formula & method & Ta-H distance (reacting bond in the first reactant) [Å] & Ta-H Mayer bond order (reacting bond in the first reactant) & Hirshfeld charge on the Ta in the first reactant [e] & H-O distance (reacting bond in the second reactant) [Å] & H-O Mayer bond order (reacting bond in the second reactant) \\
\hline
the gas-phase protolysis TaHCp2(OH)2 + H2O → TaCp2(OH)3 + H2 & ωB97X-D3(BJ) & 1.75 & 0.89 & 0.53 & 0.96 & 1.00 \\